First-principles data

crystal; space group; case; functional; average DOS within approximately ±0.4 eV of the Fermi level [states/eV per atom]
La5GaSe4; I4/m; Br atom occupying a Se lattice site (BrSe), 1 of 12 replaced; DFT-PBEsol; 0.541
Pd2CuIn; P4/mmm; neutral B interstitial (B_i), supercell of 32 atoms; DFT-PBEsol; 0.294
SrMgPd2Ga; I-4m2; Al atom occupying a Ga lattice site (AlGa), 1 of 5 replaced; r2SCAN+SOC; 0.434
hexagonal MgB2; -; Br atom occupying a B lattice site (BrB), 1 of 48 replaced; r2SCAN+SOC; 0.188
LaYAgZn; P4mm; Zr atom occupying an Y lattice site (ZrY), 1 of 8 replaced; DFT-r2SCAN; 0.871
RuPt2CuAl2; P-4m2; neutral vacant Al site (VAl) (site 2 of 2), supercell of 24 atoms; DFT-r2SCAN; 0.786
Ru2Ni3CuAl6; P4mm; -; DFT-HSE06; 0.266
Ti6In2N; P4/mmm; Sn atom occupying an In lattice site (SnIn), 1 of 8 replaced; r2SCAN+SOC; 1.091